| formula | symmetry | method | volume [Å³ per atom] |
|---|---|---|---|
| orthorhombic Pb2S3Sn | No. 59 | HSE06 hybrid DFT | 26.8 |
| monoclinic AlInN4Sc2 | No. 6 | r2SCAN+rVV10 | 13.4 |
| monoclinic In2SSe2 | No. 12 | r2SCAN+D3(BJ) | 25.0 |
| monoclinic AlBiBrS4Sb | No. 8 | HSE06+D3(BJ) | 22.0 |